Calculated properties

[HSE06] α-Al2O3 in R-3c, Cl on O's site next to N on O's site, charge +1, spin 1/2, about C1 symmetry, nucleus: Al with 4 O at 1.75 to 2.13 Å, 1 N at 2.02 Å and 1 Cl at 2.15 Å, 2.02 Å from the atom with the most spin (remark: the isotropic part lacks core polarization): smallest-magnitude principal value of the ²⁷Al hyperfine tensor = -1.01 MHz, principal ²⁷Al hyperfine coupling of second-largest magnitude = -1.25 MHz, largest-magnitude principal value of the ²⁷Al hyperfine tensor = 7.56 MHz
[transition-state theory on r2SCAN+rVV10] adsorbate-free m-HfO2(001), etch step SF6(g) → 2 F (each on 2 Hf) + SF4 (on 1 O), with the surface's O-Hf formed, and Hf-O parted (SF6 breaking its S-F bond), A = 1.06 nm² per surface cell (remark: not checked against measurements; the surface is metastable, as it has a lower form): lg(r/s⁻¹) per free surface site at 25 °C, starting from the gas at a pressure of 1 Torr = -7.3, lg(r/s⁻¹) per free surface site at 250 °C, starting from the gas at a pressure of 1 Torr = -2.7, lg(r/s⁻¹) per free surface site at 600 °C, starting from the gas at a pressure of 1 Torr = 0.1, log10 k (k in s⁻¹) at 25 °C, starting from the adsorbed state = -3.6, log10 k (k in s⁻¹) at 250 °C, starting from the adsorbed state = 3.9, log10 k (k in s⁻¹) at 600 °C, starting from the adsorbed state = 8.0
[r²SCAN] interstitial O near the interface of amorphous HfO2 on amorphous In2O3, 5.0 Å into the amorphous In2O3 from interface 2, bonded to 2 In + 1 O at charge +2, bonded to 3 In at charge -2 (remark: one site in one model; one charge is only metastable; the glass itself may hold the carrier; includes a wider rearrangement of the stack; the defect moves or rebonds away from this site; not converged with the cell's size; the same calculation in HSE06 missed its lab check): thermodynamic charge-state transition energy (0/-1) measured from the valence band top of amorphous In2O3 = 1.40 eV, thermodynamic charge-state transition energy (0/-2) measured from the valence band top of amorphous In2O3 = 1.17 eV
[a mean-field microkinetic model on RPBE//rev-vdW-DF2 (worse than guessing on published processes)] thermal three-pulse ALD of Ru on Ru(10-15): Ru(EtCp)(DMPD) first, O2 second, H2 third, doses: 10 Pa for 2 s then 100 Pa for 10 s then 100 Pa for 10 s, with 5 s purges, dmpd: 2,4-dimethylpentadienyl (remark: this model missed its lab check; every site acts as a step edge in the model; the precursor already loosens a ligand as it lands; the model has no sink for the precursor's carbon, so any that stays limits growth): onset temperature of the ALD window in a scan from 50 to 400 °C = 150 °C
[rev-vdW-DF2//r2SCAN+rVV10] fluorinated β-Ga2O3(010), with 11.6 F per nm², ligand transfer F* + B(OCH3)3 → OCH3* + BF(OCH3)2, which hands OCH3 to a top Ga atom (originally bonded to 3 F and 2 O), 1.37 nm² cell (remark: r2SCAN+rVV10 missed its lab check on barriers; a higher saddle may lie on the way; a lower path may exist; the saddle may be that of another motion; the surface is metastable, as it has a lower form): Ea from the adsorbed state = 1.51 eV, energy of the TS referenced to the separated reactants = -0.12 eV, reverse activation energy from the adsorbed products = 0.11 eV, maximum energy climb along the path through desorption, from any state to a later one = 1.51 eV
[r2SCAN+rVV10] F adsorbed on clean Rh(100), coverage 0.9 nm⁻², reaction F(g) → F(surface), A = 1.15 nm² per surface cell (remark: this method missed its lab check; its electronic state is in doubt): ΔEr averaged over coverage from 0 to this value = -3.99 eV
[one-shot HSE06 on r2SCAN+rVV10 orbitals and geometries] free-standing (101) slab of polar orthorhombic (Pca21) Hf0.5Zr0.5O2 with 8 cation layers, polar c axis, alternating Hf/Zr planes, 1 × (O → 2 Cl) per 37 Å² surface cell on each side (remark: not checked against measurements; it may have no barrier to the lower form; only metastable; the k-mesh can miss a band edge): ionization energy at the positive polar face = 7.21 eV, ionization potential (IP) of the negative polar face = 9.01 eV, E_vac − E_CBM at the positive polar face = 3.30 eV, EA of the negatively polarized surface = 5.09 eV, calculated band gap Eg (counting any surface states) = 3.9 eV
[rev-vdW-DF2//r2SCAN+rVV10] SrF2 bulk phase in Fm-3m, etch reaction SrF2(s) + 2 HCOOH(g) → Sr(HCOO)2(g) + 2 HF(g) (remark: only r2SCAN+rVV10 has a lab check's verdict): overall reaction energy per removed atom = 3.54 eV
[r2SCAN+rVV10] bare Ir(111), band of the up-and-down vibration of H bonded to three Ir (one mode per cell) at the reacting site before the step OMe* + H* → MeOH (earlier: MeOH dissociates at a bond to H), 1.0 nm² cell (remark: not checked against measurements): IR intensity per cell with the field normal to the surface = 0.1 km/mol
[RPBE//rev-vdW-DF2] adlayer of Cp on Al-terminated D023-ZrAl3(110), lateral cell area: 2.45 nm² (remark: not checked against measurements): E_f per adsorbate at 0.4 nm⁻² (average, referenced to CH4(g) and H2(g)) = 6.13 eV, E_f per adsorbate at 0.8 nm⁻² (average, referenced to CH4(g) and H2(g)) = 6.14 eV, E_f per adsorbate at 2.0 nm⁻² (average, referenced to CH4(g) and H2(g)) = 6.26 eV, E_f per adsorbate at 2.4 nm⁻² (average, referenced to CH4(g) and H2(g)) = 6.37 eV, E_f per adsorbate at 2.9 nm⁻² (average, referenced to CH4(g) and H2(g)) = 6.45 eV, E_f per adsorbate at 3.3 nm⁻² (average, referenced to CH4(g) and H2(g)) = 6.59 eV
[HSE06] extra carbon atom in an interstitial position near the SiO2/SiC(1-100) boundary (4H polytype), 0.6 Å deep in a-SiO2 from interface 2, 1 O + 1 Si bonded in charge state +2, 3 Si bonded in charge state -2 (remark: one site in one model; includes a wider rearrangement of the stack; this method missed its lab check): thermodynamic transition level ε(0/-1) relative to the 4H-SiC valence band maximum = 2.90 eV, (0/-1) level below EC of 4H-SiC = 0.24 eV, thermodynamic charge-state transition energy (0/-1) measured from the valence band top of amorphous SiO2 = 5.38 eV, energy from the 0/-1 transition level up to the amorphous SiO2 CBM = 2.09 eV
[ωB97M-V/C-PCM//B3LYP-D4] acidic Ta–N hydrolysis of TaO(OH)2-NHTaO(OH)2 (oxidized Ta nitride surface cluster) with H3O⁺(aq), explicit solvation by 3 extra waters, 1 molar etchant, hydrolytic mechanism (remark: this method missed its lab check; the metal has fewer neighbors than in many solids, so may react far more easily than its film; the metal may hold too few waters; ωB97M-V's barriers on metals are below measured ones; forms with a further bridge, which can be much lower, were left out): overall free-energy barrier ΔG‡ (25 °C, largest climb from the reactants or any earlier minimum) = 64.7 kJ mol⁻¹, log10 of the Eyring rate constant per bond (s⁻¹) at 25 °C and 1 M etchant = 1.5